2H-WSSe, isolated sheet, 1 layer by r2SCAN (remark: doubtful) => ionization potential (IP) 6.01 eV
silicon dioxide (SiO2) [I-4], (110)-oriented surface, 6.3 Å film by PBE => ionization potential (IP) 8.13 eV [lab value: SiO2 (amorphous): ionisation energy = 9.4 eV]
Ga3N2As [I-4m2] by PBE+D3(BJ) => calculated E_gap 0.00 eV
BaSrTi2O6 [Cm], P substituting for O (site 3 of 4), 16.7% P by r2SCANh (remark: doubtful) => total magnetic moment per cell 1 μB
tin(IV) sulfide (SnS2) [I-42d], (110)-oriented surface, 10.9 Å film by HSE06@PBE => ionization potential (IP) 7.35 eV [lab value: SnS2 (P-3m1): ionisation energy = 6.44 eV (single crystal, 300 K, slight surface contamination, possible band bending, XPS)]
In2B4N3P3 [Cm] by PBEsol => calculated E_gap 0.00 eV
TiSiCO6 [P2] by LAK (remark: doubtful: it includes the strain energy of another functional's geometry) => formation enthalpy -2.38 eV atom⁻¹
half-Heusler NiTiSi by PBEsol => a-axis lattice constant 5.517 Å
chromium tantalate (CrTaO4) [Cmmm], (010)-oriented surface, 9.8 Å film by PBE => magnetic moment 0.50 Bohr magnetons per atom
InSrAs [P3m1], sodium replacing strontium (Na_Sr), 16.7% Na by PBE0 (remark: doubtful: the step to a band edge, which was taken from another method's bands, may not hold here) => calculated E_LUMO − E_HOMO 0.000 eV
PdNiGeSi, (100) film, about 8 Å thick (on the ordered crystal's own axes), with Ta for the outermost Ge by PBE => average nearest-neighbor distance 2.384 Å, distance between the outermost atomic planes 6.926 Å, nearest-neighbor distance between a substituted site and the rest of the film 2.506 Å
CuSrSb [P63/mmc], neutral copper vacancy (V_Cu), 24-atom cell by LDA (remark: doubtful: the average over energy may be far from the value at the Fermi level itself, and can even change the other way) => D(E) averaged from about 0.4 eV below to about 0.4 eV above EF 0.168 states/eV per atom